We ran SevenNet-l3i5 (machine-learned potential) on ScTaGa<sub>2</sub>As<sub>2</sub> [F222] (+0.5% biaxial strain in the (100) plane) and found that its ΔE vs. the undeformed cell is 0.431 meV atom⁻¹ and its ⟨σ$_{∥}$⟩ (tension positive) is 0.775 GPa. We ran CHGNet 0.3.0 (machine-learned potential) on InCdTeSe [P4/mmm] (ε_[110] = +4.5%, uniaxial) and found that its ΔE vs. the undeformed cell is -2.474 meV atom⁻¹ and its uniaxial tensile stress (negative in compression) is -0.264 GPa. We ran SevenNet-0 (machine-learned potential) on LiCs$_{2}$SbI$_{6}$ [Fm$\bar{3}$m] ((001) in-plane biaxial strain of -1.5%) and found that its ΔE vs. the undeformed cell is 1.350 meV atom⁻¹ and its ⟨σ$_{∥}$⟩ (tension positive) is -0.341 GPa. When SnCuAg$_{2}$ [P2$_{1}$/m] (+4.5% biaxial strain in (100), no Poisson relaxation) is calculated with LAK (remark: doubtful: it includes the strain energy of another functional's geometry), the ΔE vs. the undeformed cell is -96.96 meV atom⁻¹.